In2Ga2Al3N7 (Cm), neutral Ga-on-Al antisite (site 1 of 3), 28-atom cell, from the pure elements | DFT (LDA) (remark: doubtful: it includes the strain energy of another functional's geometry) | defect formation enthalpy ΔHf: 1.88 eV